Computed values

## rutile TiO2, Br_O, sublattice concentration 1/32
DFT (PBEsol) results
remark: doubtful: the moment doesn't fit the electron count, so bands are partly filled on this k-mesh
cell spin magnetic moment: 0.711 μB
largest local magnetic moment (spin contribution): 0.096 μB